With DFT-HSE06, we obtain for ordered W0.75Mo0.25Si2 in P4/mmm, no. 123 an electronic DOS in a window of about ±0.4 eV centered on the Fermi energy of 0.059 states/eV per atom.

With DFT-r2SCAN, we obtain for TiPtFeAl in I-4m2, no. 119 an electronic DOS in a window of about ±0.4 eV centered on the Fermi energy of 0.454 states/eV per atom, a degree of spin polarisation around EF of 30.50 % and a maximum atom-resolved spin moment of 1.590 Bohr magnetons.